Computed values

BaWTeO5F2 [P2_1/c, monoclinic], hole transport by r2SCAN + spin-orbit coupling → Seebeck coefficient at 600 K and a carrier concentration of 1e+18 cm⁻³ 691 uV/K, Seebeck coefficient at 600 K and a carrier concentration of 1e+19 cm⁻³ 493 uV/K, Seebeck coefficient at 600 K and a carrier concentration of 1e+20 cm⁻³ 295 uV/K, Seebeck coefficient at 600 K and a carrier concentration of 1e+21 cm⁻³ 104 uV/K
Ba3Sc4O9 [R-3m, rhombohedral], hole transport by r2SCAN + spin-orbit coupling → Seebeck coefficient at 600 K and a carrier concentration of 1e+18 cm⁻³ 679 uV/K, Seebeck coefficient at 600 K and a carrier concentration of 1e+19 cm⁻³ 482 uV/K, Seebeck coefficient at 600 K and a carrier concentration of 1e+20 cm⁻³ 293 uV/K, Seebeck coefficient at 600 K and a carrier concentration of 1e+21 cm⁻³ 156 uV/K
TlScMo2O8 [P-3m1, trigonal], conduction electrons by HSE06 + spin-orbit coupling → Seebeck coefficient at 600 K and a carrier concentration of 1e+18 cm⁻³ -718 uV/K, Seebeck coefficient at 600 K and a carrier concentration of 1e+19 cm⁻³ -519 uV/K, Seebeck coefficient at 600 K and a carrier concentration of 1e+20 cm⁻³ -322 uV/K, Seebeck coefficient at 600 K and a carrier concentration of 1e+21 cm⁻³ -131 uV/K
Ti3SnO8 [Immm], holes by HSE06 + spin-orbit coupling → Seebeck coefficient at 600 K and a carrier concentration of 1e+18 cm⁻³ 662 uV/K, Seebeck coefficient at 600 K and a carrier concentration of 1e+19 cm⁻³ 464 uV/K, Seebeck coefficient at 600 K and a carrier concentration of 1e+20 cm⁻³ 270 uV/K, Seebeck coefficient at 600 K and a carrier concentration of 1e+21 cm⁻³ 101 uV/K
La2P3N7 [C2/c], electrons by r2SCAN + spin-orbit coupling → Seebeck coefficient at 600 K and a carrier concentration of 1e+18 cm⁻³ -724 uV/K, Seebeck coefficient at 600 K and a carrier concentration of 1e+19 cm⁻³ -526 uV/K, Seebeck coefficient at 600 K and a carrier concentration of 1e+20 cm⁻³ -331 uV/K, Seebeck coefficient at 600 K and a carrier concentration of 1e+21 cm⁻³ -156 uV/K
BaAl2GeS6 [P1], holes by HSE06 + spin-orbit coupling → Seebeck coefficient at 600 K and a carrier concentration of 1e+18 cm⁻³ 747 uV/K, Seebeck coefficient at 600 K and a carrier concentration of 1e+19 cm⁻³ 549 uV/K, Seebeck coefficient at 600 K and a carrier concentration of 1e+20 cm⁻³ 352 uV/K, Seebeck coefficient at 600 K and a carrier concentration of 1e+21 cm⁻³ 164 uV/K
Lu3AlO6 [R-3, rhombohedral], conduction electrons by HSE06 + spin-orbit coupling → Seebeck coefficient at 600 K and a carrier concentration of 1e+18 cm⁻³ -466 uV/K, Seebeck coefficient at 600 K and a carrier concentration of 1e+19 cm⁻³ -271 uV/K, Seebeck coefficient at 600 K and a carrier concentration of 1e+20 cm⁻³ -107 uV/K
Bi2Cu2O2TeSe [P4mm], electrons by r2SCAN + spin-orbit coupling (remark: The undoped crystal's own electrons and holes change the coefficient by 10 μV/K or more up to 10¹⁹ per cm³ at 300 K, up to 10²⁰ at 600 K and up to 10²⁰ at 900 K, and the second set's often at heavier doping and lower temperature too. Those values, of which some even have their sign reversed, hang on the gap, and on giving electrons and holes the same relaxation time. r2SCAN usually makes a gap too narrow. HSE06 gives these bands a gap of 0.25 eV) → Seebeck coefficient at 600 K and a carrier concentration of 1e+18 cm⁻³ 10 uV/K, Seebeck coefficient at 600 K and a carrier concentration of 1e+19 cm⁻³ -1 uV/K, Seebeck coefficient at 600 K and a carrier concentration of 1e+20 cm⁻³ -76 uV/K, Seebeck coefficient at 600 K and a carrier concentration of 1e+21 cm⁻³ -73 uV/K
Cs(NH3)NH2 [Pnma, orthorhombic], conduction electrons by r2SCAN + spin-orbit coupling → Seebeck coefficient at 600 K and a carrier concentration of 1e+18 cm⁻³ -472 uV/K, Seebeck coefficient at 600 K and a carrier concentration of 1e+19 cm⁻³ -277 uV/K, Seebeck coefficient at 600 K and a carrier concentration of 1e+20 cm⁻³ -109 uV/K
C10H8AgN3O2 [P2/c], holes by HSE06 + spin-orbit coupling → Seebeck coefficient at 600 K and a carrier concentration of 1e+18 cm⁻³ 736 uV/K, Seebeck coefficient at 600 K and a carrier concentration of 1e+19 cm⁻³ 538 uV/K, Seebeck coefficient at 600 K and a carrier concentration of 1e+20 cm⁻³ 340 uV/K, Seebeck coefficient at 600 K and a carrier concentration of 1e+21 cm⁻³ 140 uV/K
wurtzite AlSb, conduction electrons by HSE06 + spin-orbit coupling → Seebeck coefficient at 600 K and a carrier concentration of 1e+18 cm⁻³ -683 uV/K, Seebeck coefficient at 600 K and a carrier concentration of 1e+19 cm⁻³ -485 uV/K, Seebeck coefficient at 600 K and a carrier concentration of 1e+20 cm⁻³ -289 uV/K, Seebeck coefficient at 600 K and a carrier concentration of 1e+21 cm⁻³ -109 uV/K
BiMg2O2(PO4) [Cmcm, orthorhombic], conduction electrons by r2SCAN + spin-orbit coupling → Seebeck coefficient at 600 K and a carrier concentration of 1e+18 cm⁻³ -671 uV/K, Seebeck coefficient at 600 K and a carrier concentration of 1e+19 cm⁻³ -472 uV/K, Seebeck coefficient at 600 K and a carrier concentration of 1e+20 cm⁻³ -274 uV/K, Seebeck coefficient at 600 K and a carrier concentration of 1e+21 cm⁻³ -84 uV/K